## In3Li5O4 in P2, monoclinic
r²SCAN results
enthalpy of formation: -1.4 eV per atom

## Zn6GaAl3O12 in Cm, monoclinic
MACE-MPA-0 (machine-learned potential) results
enthalpy of formation: -2.1 eV per atom

## Sn3CO8 in C2, monoclinic
GGA-PBE results
remark: doubtful: it includes the strain energy of another functional's geometry
enthalpy of formation: -1.4 eV per atom

## GaAlPBi in P1, triclinic
LDA results
remark: doubtful: it includes the strain energy of another functional's geometry
enthalpy of formation: -0.1 eV per atom

## TaVO5 in Pm, monoclinic
GGA-PBEsol results
enthalpy of formation: -2.5 eV per atom

## Ba2AlVSe6 in P4/mmm
PW91 results
remark: doubtful: it includes the strain energy of another functional's geometry
enthalpy of formation: -1.1 eV per atom

## Ti3Co3Ge2Si in P-62m, hexagonal
PET-OMat-S (machine-learned potential) results
enthalpy of formation: -0.7 eV per atom

## ZrCrN2 in P-3m1, trigonal
MS2 results
remark: not the ground state; doubtful: it includes the strain energy of another functional's geometry
enthalpy of formation: -1.0 eV per atom

## ordered In0.375Al0.625As in Cm, monoclinic
PET-OMat-S (machine-learned potential) results
enthalpy of formation: -0.4 eV per atom

## ZnIn2SiO6 in I4/m
r²SCAN results
remark: doubtful: it includes the strain energy of another functional's geometry
enthalpy of formation: -1.9 eV per atom

## W6PtAl in Pm-3
GGA-PBE results
enthalpy of formation: -0.1 eV per atom

## CoCu in P63/mmc, hexagonal
r²SCAN results
enthalpy of formation: 0.1 eV per atom

## PtCoSi in P3m1, trigonal
MACE-MPA-0 (machine-learned potential) results
enthalpy of formation: -0.4 eV per atom

## Hf3CN2 in P-3m1, trigonal
PET-OMAD-S (machine-learned potential) results
enthalpy of formation: -1.7 eV per atom

## Ta5MoC3N3 in Imm2, orthorhombic
GGA-PBEsol results
enthalpy of formation: -0.8 eV per atom

## barium germanate in R32, rhombohedral
r2SCAN+rVV10 results
enthalpy of formation: -2.1 eV per atom

## HfTiSi2 in Pmm2
r²SCAN results
remark: doubtful: it includes the strain energy of another functional's geometry
enthalpy of formation: -0.5 eV per atom

## BaPd2Bi2 in P4/mmm, tetragonal
GGA-PBE results
remark: doubtful: it includes the strain energy of another functional's geometry
enthalpy of formation: -0.5 eV per atom

## Ni6BC2 in P-62m, hexagonal
RPBE results
remark: doubtful: it includes the strain energy of another functional's geometry
enthalpy of formation: 0.2 eV per atom

## Nb2WMoS8 in Pmm2, orthorhombic
optB88-vdW results
remark: doubtful: it includes the strain energy of another functional's geometry
enthalpy of formation: -1.1 eV per atom

## MoRe in Cmmm
r²SCAN results
remark: doubtful: it includes the strain energy of another functional's geometry
enthalpy of formation: 0.1 eV per atom

## Ta3WSe8 in Imm2, orthorhombic
PBE+D3(BJ) results
enthalpy of formation: -0.7 eV per atom

## AlInGa2O6 in P-3m1, trigonal
SevenNet-l3i5 (machine-learned potential) results
enthalpy of formation: -2.0 eV per atom

## AuAgGa2 in Fm-3m, cubic
r²SCAN results
remark: doubtful: it includes the strain energy of another functional's geometry
enthalpy of formation: 0.0 eV per atom